Task: estimate the r2SCAN result for As at infinite dilution in CuNb₄Si (#124) (remark: it replaces Cu; with a chemical potential of -0.03 eV for the replaced atom).
Answer: heat of solution with respect to the pure elemental solute -2.69 eV

Task: estimate the r2SCAN result for Sb at infinite dilution in NiPtSi₂ (#11) (remark: it replaces Si; with a chemical potential of -0.37 eV for the replaced atom).
Answer: heat of solution with respect to the pure elemental solute 1.00 eV

Task: estimate the r2SCAN result for Ta at infinite dilution in Mo₉Se₁₁ (#176) (remark: it replaces Mo; with a chemical potential of 0.0 eV for the replaced atom).
Answer: heat of solution with respect to the pure elemental solute -0.53 eV

Q: What does r2SCAN give for Pd at infinite dilution in Hf₄N₅Sc (#87) (remark: it replaces Hf; with a chemical potential of -2.08 eV for the replaced atom)?
A: The heat of solution with respect to the pure elemental solute is 1.79 eV.